Li14P2N6O3 (P-3), +1.2% biaxial strain in the (0001) plane; PET-OMat-S (machine-learned potential); energy relative to the unstrained cell 1.508 meV/atom; mean in-plane stress, positive in tension 2.150 GPa